DFT results

| Crystal | Symmetry | Functional | Electron effective mass m* [m0] |
|---|---|---|---|
| Ag₂ZnSiS₄ | Pmn2₁ | PBEsol+D3 | 0.21 |